First-principles data

KScBr₄ in Cmmm, (010)-oriented surface, 5.3 Å thick film by HSE06 => electron affinity χ 3.33 eV
SnSb2Te4 in R-3m, sheet, 1 layer by HSE03 => electron affinity χ 4.27 eV
Pb₄SSe₂Te in C2/m, (100)-oriented surface, 21.3 Å thick film by PBE0@PBE => electron affinity χ 4.07 eV
LiI in P63mc, (10-10) surface, 11.9 Å film by PBE+D3(BJ) => electron affinity χ 2.19 eV; vs measured: LiI (Fm-3m): electron affinity = 1.4 eV
BaSrTiSnO₆ in I4̄, (100)-oriented surface, 11.3 Å thick film by PBEsol+U => electron affinity χ 3.45 eV
alpha-cristobalite-like CO2 in P41212, (001) surface, 7.0 Å film by PBEsol => electron affinity χ 3.72 eV
Bi4S3Te3 in C2/m, sheet, 2 layers by PBE+D3(BJ) => electron affinity χ 4.78 eV
Zr3SeS5, sheet by PBEsol => electron affinity χ 5.31 eV
HfSSe in P3m1, isolated sheet, 2-layer stack by PBE (remark: doubtful) => electron affinity χ 5.10 eV
low quartz (SiO₂), (101̄0)-oriented surface, 11.4 Å thick film by WC => electron affinity χ 4.77 eV; vs measured: SiO2 (amorphous): electron affinity = 0.9 eV (298 K)
ZrTi3O8 in Cmmm, (010) surface, 10.0 Å film by PBE0 => electron affinity χ 4.82 eV
In₂GaSb₂As in Cm, (010)-oriented surface, 4.5 Å thick film by PBE => electron affinity χ 3.76 eV